Compound, System, Theory, Remark, Result
amorphous In-Ga-Zn oxide (In:Ga:Zn = 2:1:2), "O atom (bonded to 1 In, 1 Ga and 1 Zn; 3.58 Å from the defect) at an O vacancy (charge 0; the missing O was bonded to 2 In and 1 Ga; nearest metals In at 1.5 Å, In at 2.0 Å, Ga at 2.1 Å, Ga at 3.2 Å and Zn at 3.4 Å)", LAK on r2SCAN geometries, such values missed their lab check; a learned potential made the glass, nuclear quadrupole coupling constant C_Q of ¹⁷O -3.31 MHz
amorphous In-Ga-Zn-O (In:Ga:Zn = 1:1:4), "O atom (bonded to 1 In and 3 Zn at 1.96 to 2.09 Å), sample 6, generated by quenching, no defect introduced", r2SCAN with semicore states, such values missed their lab check; a learned potential made the glass, nuclear quadrupole coupling constant C_Q of ¹⁷O -2.84 MHz
amorphous In-Ga-Zn-O (In:Ga:Zn = 2:3:1), "O atom (bonded to 3 In at 2.05 to 2.17 Å), sample 8, generated by quenching, no defect introduced", r2SCAN with semicore states, such values missed their lab check; a learned potential made the glass, nuclear quadrupole coupling constant C_Q of ¹⁷O 5.72 MHz
Ga-Zn-O in the amorphous phase (Ga:Zn at. ratio 5:1), "O atom (bonded to 4 Ga; 3.27 Å from the defect) at an O vacancy (charge 0; the missing O was bonded to 3 Ga; nearest metals Ga at 1.6 Å, Ga at 1.7 Å, Ga at 2.3 Å, Ga at 3.2 Å and Ga at 3.3 Å)", HSE06 on r2SCAN geometries, such values missed their lab check; a learned potential made the glass; includes a lasting rearrangement of the glass, nuclear quadrupole coupling constant C_Q of ¹⁷O -2.68 MHz
amorphous In-Ga oxide (In:Ga = 1:5), "O atom (bonded to 3 Ga; 3.32 Å from the defect) at interstitial H (charge -1; as H on metal; nearest metals Ga at 1.6 Å, In at 2.3 Å, Ga at 3.0 Å, In at 3.1 Å and Ga at 3.2 Å)", r2SCAN, such values missed their lab check; a learned potential made the glass; usually not the lowest form at this charge, nuclear quadrupole coupling constant C_Q of ¹⁷O 4.67 MHz; EFG tensor asymmetry 0.86
In-Zn-O in the amorphous phase (In:Zn at. ratio 2:1), "O atom (bonded to 4 In; to 3 In without the defect; 3.92 Å from the defect) at an O vacancy (charge 0; the missing O was bonded to 3 In and 1 Zn; nearest metals Zn at 1.8 Å, In at 1.8 Å, In at 2.5 Å, In at 2.7 Å and Zn at 3.8 Å)", HSE06 on r2SCAN geometries, such values missed their lab check; a learned potential made the glass, nuclear quadrupole coupling constant C_Q of ¹⁷O 2.39 MHz
amorphous In-Ga-Zn-O (In:Ga:Zn = 1:3:6), "O atom (of a hydroxyl; neighbours Zn at 1.97 Å (which has 4 O), Zn at 2.10 Å (3 O), Zn at 2.12 Å (4 O); H at 0.973 Å; 0.97 Å from the defect) at interstitial H (charge -1; as a hydroxyl; nearest metals Zn at 2.6 Å, Zn at 2.7 Å, Zn at 2.9 Å, Ga at 3.0 Å and In at 3.2 Å)", LAK on r2SCAN geometries, "such values missed their lab check; a learned potential made the glass; it may ionize in a larger cell; metals trap two of the electrons, and in HSE06 such forms are almost never as stable as charge +1", nuclear quadrupole coupling constant C_Q of ¹⁷O -7.04 MHz; EFG tensor asymmetry 0.45
amorphous In-Ga-Zn-O (In:Ga:Zn = 5:1:3), "O atom (bonded to 2 In, 1 Ga and 1 Zn; 2.60 Å from the defect) at an O vacancy holding one H (charge -1; as H on metal; the missing O was bonded to 3 In and 1 Zn; nearest metals In at 1.6 Å, In at 2.0 Å, Zn at 2.1 Å, In at 2.7 Å and In at 3.4 Å)", r2SCAN, "such values missed their lab check; a learned potential made the glass; it may ionize in a larger cell; metals trap two of the electrons, and in HSE06 such forms are almost never as stable as charge +1", nuclear quadrupole coupling constant C_Q of ¹⁷O -2.24 MHz; EFG tensor asymmetry 0.52
In-Ga-O in the amorphous phase (In:Ga at. ratio 2:1), "O atom (bonded to 2 In and 2 Ga at 1.95 to 2.37 Å), sample 4, generated by quenching, no defect introduced", r2SCAN with semicore states, such values missed their lab check; a learned potential made the glass, nuclear quadrupole coupling constant C_Q of ¹⁷O -2.24 MHz
Ga-Zn-O in the amorphous phase (Ga:Zn at. ratio 2:1), "O atom (bonded to 2 Ga; 3.75 Å from the defect) at an O vacancy (charge 0; the missing O was bonded to 2 Ga and 1 Zn; nearest metals Ga at 1.4 Å, Ga at 1.7 Å, Zn at 2.3 Å, Ga at 3.1 Å and Ga at 3.1 Å)", HSE06 on r2SCAN geometries, such values missed their lab check; a learned potential made the glass, nuclear quadrupole coupling constant C_Q of ¹⁷O -5.78 MHz
amorphous In-Ga-Zn-O (In:Ga:Zn = 3:2:1), "O atom (bonded to 2 In, 1 Ga and 1 Zn; 3.98 Å from the defect) at interstitial H (charge +1; as a hydroxyl; nearest metals Ga at 2.2 Å, Ga at 2.4 Å, Zn at 2.5 Å, In at 3.0 Å and In at 3.0 Å)", HSE06 on r2SCAN geometries, such values missed their lab check; a learned potential made the glass, nuclear quadrupole coupling constant C_Q of ¹⁷O -2.66 MHz
In-Ga-O in the amorphous phase (In:Ga at. ratio 1:2), "O atom (bonded to 2 In and 1 Ga; 2.99 Å from the defect) at an O vacancy with one H 4.3 Å away (charge +1; as H on metal; the missing O was bonded to 1 In and 2 Ga; the metals nearest to the vacant site are Ga at 1.9 Å, In at 2.0 Å, Ga at 2.3 Å, In at 2.9 Å and Ga at 3.5 Å)", HSE06 on r2SCAN geometries, such values missed their lab check; a learned potential made the glass, nuclear quadrupole coupling constant C_Q of ¹⁷O 5.26 MHz
amorphous In-Ga-Zn-O (In:Ga:Zn = 3:1:2), "O atom (bonded to 1 In, 1 Ga and 2 Zn; 2.99 Å from the defect) at an O vacancy (charge 0; the missing O was bonded to 1 In and 2 Zn; nearest metals Zn at 1.7 Å, Zn at 1.8 Å, In at 1.8 Å, In at 3.2 Å and Ga at 3.5 Å)", r2SCAN, "such values missed their lab check; a learned potential made the glass; the sign means little, as η is near 1", nuclear quadrupole coupling constant C_Q of ¹⁷O -2.27 MHz; EFG tensor asymmetry 0.99
amorphous In-Ga-Zn-O (In:Ga:Zn = 1:3:2), "O atom (bonded to 2 Ga and 1 Zn; 2.87 Å from the defect) at an O vacancy (charge 0; the missing O was bonded to 2 Ga and 2 Zn; nearest metals Zn at 1.5 Å, Ga at 1.5 Å, Zn at 2.3 Å, Ga at 2.3 Å and Ga at 3.5 Å)", LAK on r2SCAN geometries, such values missed their lab check; a learned potential made the glass, nuclear quadrupole coupling constant C_Q of ¹⁷O 4.30 MHz
In-Ga-O in the amorphous phase (In:Ga at. ratio 3:1), "O atom (bonded to 4 In; to 3 In without the defect; 3.65 Å from the defect) at an O vacancy with one H 3.2 Å away (charge -1; as H on metal; the missing O was bonded to 4 In; the metals nearest to the vacant site are In at 1.8 Å, In at 1.8 Å, In at 2.4 Å, In at 3.8 Å and In at 3.8 Å)", LAK on r2SCAN geometries, "such values missed their lab check; a learned potential made the glass; metals trap two of the electrons, and in HSE06 such forms are almost never as stable as charge +1", nuclear quadrupole coupling constant C_Q of ¹⁷O -3.54 MHz
amorphous In-Ga-Zn-O (In:Ga:Zn = 1:4:1), "O atom (bonded to 1 In and 2 Ga at 1.83 to 2.12 Å), sample 3, generated by quenching, no defect introduced", LAK on r2SCAN geometries, such values missed their lab check; a learned potential made the glass, nuclear quadrupole coupling constant C_Q of ¹⁷O 5.34 MHz
amorphous In-Ga-Zn oxide (In:Ga:Zn = 5:1:6), "O atom (bonded to 4 Zn; 2.72 Å from the defect) at interstitial H (charge -1; as a hydroxyl; nearest metals Zn at 2.4 Å, In at 2.4 Å, Zn at 2.4 Å, In at 2.5 Å and Zn at 2.9 Å)", r2SCAN, "such values missed their lab check; a learned potential made the glass; the structure isn't a minimum in HSE06; it may ionize in a larger cell; metals trap two of the electrons, and in HSE06 such forms are almost never as stable as charge +1", nuclear quadrupole coupling constant C_Q of ¹⁷O 2.24 MHz; EFG tensor asymmetry 0.24
amorphous In-Zn oxide (In:Zn = 1:1), "O atom (bonded to 3 In and 1 Zn; 3.84 Å from the defect) at interstitial H (charge +1; as a hydroxyl; nearest metals In at 2.4 Å, Zn at 2.4 Å, In at 2.7 Å, Zn at 2.7 Å and In at 2.7 Å)", HSE06 on r2SCAN geometries, such values missed their lab check; a learned potential made the glass, nuclear quadrupole coupling constant C_Q of ¹⁷O 2.51 MHz
amorphous Ga-Zn oxide (Ga:Zn = 1:5), "O atom (bonded to 1 Ga and 3 Zn; 3.51 Å from the defect) at interstitial H (charge +1; as a hydroxyl; nearest metals Ga at 2.4 Å, Zn at 2.4 Å, Zn at 2.5 Å, Ga at 2.6 Å and Zn at 2.7 Å)", HSE06 on r2SCAN geometries, such values missed their lab check; a learned potential made the glass, nuclear quadrupole coupling constant C_Q of ¹⁷O -2.17 MHz
InGaZnO4 in a low-density amorphous state at 5.53 g/cm³, "O atom (bonded to 2 In and 2 Zn; 3.34 Å from the defect) at an O vacancy with one H 4.3 Å away (charge +1; as H on metal; the missing O was bonded to 3 Ga and 1 Zn; the metals nearest to the vacant site are Ga at 2.1 Å, Zn at 2.2 Å, Ga at 2.4 Å, Ga at 2.5 Å and Ga at 3.1 Å)", r2SCAN, such values missed their lab check; a learned potential made the glass; the structure isn't a minimum in HSE06, nuclear quadrupole coupling constant C_Q of ¹⁷O 2.45 MHz; EFG tensor asymmetry 0.13
amorphous Ga2O3, "O atom (bonded to 3 Ga; 2.73 Å from the defect) at interstitial H (charge +1; as a hydroxyl; nearest metals Ga at 2.4 Å, Ga at 2.4 Å, Ga at 2.5 Å, Ga at 2.5 Å and Ga at 2.6 Å)", HSE06 on r2SCAN geometries, such values missed their lab check; a learned potential made the glass, nuclear quadrupole coupling constant C_Q of ¹⁷O 5.50 MHz
In-Ga-O in the amorphous phase (In:Ga at. ratio 1:1), "O atom (bonded to 2 In and 1 Ga; 2.93 Å from the defect) at interstitial H (charge -1; as H on metal; nearest metals Ga at 1.7 Å, In at 1.8 Å, Ga at 2.7 Å, In at 3.1 Å and Ga at 3.3 Å)", HSE06 on r2SCAN geometries, such values missed their lab check; a learned potential made the glass; usually not the lowest form at this charge; includes a lasting rearrangement of the glass, nuclear quadrupole coupling constant C_Q of ¹⁷O 6.18 MHz
Ga-Zn-O in the amorphous phase (Ga:Zn at. ratio 1:2), "O atom (bonded to 2 Ga and 2 Zn; 3.52 Å from the defect) at an O vacancy (charge +2; the missing O was bonded to 1 Ga and 2 Zn; nearest metals Zn at 2.3 Å, Zn at 2.6 Å, Ga at 2.9 Å, Zn at 3.1 Å and Zn at 3.1 Å)", r2SCAN, such values missed their lab check; a learned potential made the glass, nuclear quadrupole coupling constant C_Q of ¹⁷O 1.64 MHz; EFG tensor asymmetry 0.66
Ga-Zn-O in the amorphous phase (Ga:Zn at. ratio 1:1), "O atom (bonded to 2 Ga and 1 Zn; 2.73 Å from the defect) at interstitial H (charge -1; as H on metal; nearest metals Zn at 1.7 Å, Zn at 1.8 Å, Ga at 3.0 Å, Ga at 3.1 Å and Ga at 3.1 Å)", LAK on r2SCAN geometries, such values missed their lab check; a learned potential made the glass; usually not the lowest form at this charge, nuclear quadrupole coupling constant C_Q of ¹⁷O -4.46 MHz